Calculations on ZnCd₂Mg₃Te₆ [P-4m2, #115] (under uniaxial strain of +0.5% in the [001] direction) with HSE12s yield a calculated minimum vertical band gap of 2.386 eV. Calculations on 4H-silicon carbide (+1.5% [1-100]/[11-20] shear strain) with GW (G0W0 from r2SCAN) yield a calculated minimum vertical band gap of 4.488 eV. Experiment gives unstrained SiC (3C, F-43m) a smallest direct gap of 6.0 eV (298 K).